Calculated properties

* Ga7Hf in Fm-3m: DFT (LDA) DOS within ~0.2 eV of E_F 0.456 states/eV per atom
* AgRu in Pm-3m: mBEEF DOS within ~0.2 eV of E_F 1.437 states/eV per atom, Fermi-surface average of v_F 3.752 10⁵ m/s
* Sn2ZrSe6 in R-3, keeping the TiSn2Se6 lattice: rVV10 DOS within ~0.2 eV of E_F 0.364 states/eV per atom
* PtPbS3Te in P3m1: hybrid DFT (HSE06) DOS within ~0.2 eV of E_F 0.288 states/eV per atom